Calculated properties

Task: estimate the r²SCAN result for Pt$_{2}$CdZn (space group P4/mmm, tetragonal) (remark: not checked against measurements).
Answer: share of the Fermi surface area (open sheets) 95 % and share of the Fermi surface area (closed hole pockets) 5 %

Q: What does r²SCAN give for antifluorite Ir$_{2}$P (remark: not checked against measurements; the lattice has imaginary phonons at 295 K in one or more functionals)?
A: The share of the Fermi surface area (closed hole pockets) is 100 %.